First-principles data

Formula; Space group; Case; Functional; Result
WSeS; P-6m2; 2 + 2 superlattice; PET-OMat-S+D3(BJ) (machine-learned potential); "arithmetic mean of the Voigt and Reuss shear moduli 39.20 GPa; Hill-averaged Young's modulus 96.02 GPa; νH 0.225"
triclinic TiNbTaCN2; P1; superlattice with 2/2 periodicity; PET-OMAD-S (machine-learned potential); "arithmetic mean of the Voigt and Reuss shear moduli 133.4 GPa; Hill-averaged Young's modulus 340.0 GPa; νH 0.274; polycrystalline longitudinal sound velocity 6.901 km/s; isotropic aggregate VS 3.849 km/s; θD from the mean sound velocity 571.7 K"